Q: What does HSE06 on r2SCAN geometries give for an In atom (neighbours O at 2.05, 2.07, 2.08, 2.15 and 2.44 Å; nearest metal Zn at 3.00 Å; 4.94 Å from the defect) at an O vacancy (charge +1; the missing O was bonded to 1 In, 1 Ga and 1 Zn; nearest metals Ga at 1.7 Å, Zn at 1.9 Å, In at 2.3 Å, Ga at 2.8 Å and Ga at 3.3 Å) in amorphous InGaZnO4 of low density (5.53 g/cm³) (remark: not checked against measurements; a learned potential made the glass; this method's Ga and In couplings were 30 to 70% too small in two measured radicals; the isotropic part lacks core polarization; this form is never the stable one in HSE06)?
A: The ¹¹⁵In Fermi contact hyperfine coupling is 78.5 MHz, the A<sub>min</sub>(¹¹⁵In) (hyperfine principal value of smallest magnitude) is 73.5 MHz, the principal value of A(¹¹⁵In) with the second-largest magnitude is 74.0 MHz and the A<sub>max</sub>(¹¹⁵In) (hyperfine principal value of largest magnitude) is 88.1 MHz.